Co8Ge4Li3Zn (I4/mmm)
functional: PET-OMat-S (machine-learned potential)
bulk modulus K: 115 GPa

TiTa2Nb2 (C2/m)
functional: DFT (PBEsol)
bulk modulus K: 176 GPa